crystal	space group	method	formation energy from the elements [eV per atom]
B2 ZnYb	Pm-3m, No. 221	DFT-r2SCAN	-0.37
ordered Cd0.2Zn0.8O	I-4m2, No. 119	DFT-r2SCAN	-1.52